With a thermal average over PBEsol's bands (fitted to HSE06's), we obtain for tetragonal LiHoS2 (P-421m, #113) a HSE06 conductivity effective mass of electrons of 0.527 m₀.

With a thermal average over PBEsol's bands (fitted to HSE06's, with spin-orbit coupling), we obtain for rhombohedral WTeSe (R3m, #160) (carriers: electrons) a HSE06 conductivity effective mass of electrons of 0.448 m₀.

With a thermal average over PBEsol's bands (fitted to HSE06's), we obtain for tetragonal Si2BP (I-42d, #122) a HSE06 conductivity effective mass of electrons of 0.317 m₀.

With a thermal average over PBEsol's bands (fitted to HSE06's, with spin-orbit coupling), we obtain for chalcopyrite CuBS2 (carriers: electrons) a HSE06 conductivity effective mass of electrons of 0.426 m₀.

With a thermal average over PBEsol's bands (fitted to HSE06's), we obtain for tetragonal ordered Mg0.25Zn0.75Se (I-42m, #121) a HSE06 conductivity effective mass of electrons of 0.163 m₀.

Calculations on orthorhombic Zn2GaAsS2 (Cmc21, #36) (carriers: electrons) with a thermal average over PBEsol's bands (fitted to HSE06's) yield a HSE06 conductivity effective mass of electrons of 0.163 m₀.

With a thermal average over PBEsol's bands (fitted to HSE06's), we obtain for rock-salt BaO (Fm-3m) (carriers: electrons) a HSE06 conductivity effective mass of electrons of 0.510 m₀.

Calculations on Zn2AlAsSe2 (Cmc21) (carriers: electrons) with a thermal average over PBEsol's bands (fitted to HSE06's) yield a HSE06 conductivity effective mass of electrons of 0.145 m₀.

With a thermal average over PBEsol's bands (fitted to HSE06's), we obtain for rhombohedral TlYTe2 (R-3m, #166) (carriers: electrons) a HSE06 conductivity effective mass of electrons of 0.857 m₀.

Calculations on tetragonal AlBP2 (I-42d, #122) (carriers: electrons) with a thermal average over PBEsol's bands (fitted to HSE06's) yield a HSE06 conductivity effective mass of electrons of 0.340 m₀.

With a thermal average over PBEsol's bands (fitted to HSE06's), we obtain for B3 BeTe (carriers: both) a HSE06 conductivity effective mass of electrons of 0.367 m₀.

With a thermal average over PBEsol's bands (fitted to HSE06's, with spin-orbit coupling), we obtain for β-AgI (P63mc) a HSE06 conductivity effective mass of electrons of 0.221 m₀ and a conductivity effective mass of holes from the HSE06 band structure of 0.869 m₀.

Calculations on cubic LiNbCoGa (F-43m, #216) (carriers: electrons) with a thermal average over PBEsol's bands (fitted to HSE06's, with spin-orbit coupling) yield a HSE06 conductivity effective mass of electrons of 2.872 m₀.

Calculations on orthorhombic MgZnGeO4 (Imma, #74) (carriers: electrons) with a thermal average over PBEsol's bands (fitted to HSE06's) yield a HSE06 conductivity effective mass of electrons of 0.310 m₀.

With a thermal average over PBEsol's bands (fitted to HSE06's, with spin-orbit coupling), we obtain for tetragonal ZnAl2SnAs4 (I-42m, #121) a HSE06 conductivity effective mass of electrons of 0.188 m₀.

Calculations on TlAgI2 (I4/mcm) (carriers: electrons) with a thermal average over PBEsol's bands (fitted to HSE06's, with spin-orbit coupling) yield a HSE06 conductivity effective mass of electrons of 0.498 m₀.